Calculations on ZnAl2Se4 in I-4 with r2SCAN yield an ε∞ (r2SCAN) of 5.71.

With r2SCAN+rVV10, we obtain for the terbium selenide Tb₃Se₄ in I-43d, no. 220 (remark: 4f moments left out) a net magnetic moment μ of 0.00 μB/atom.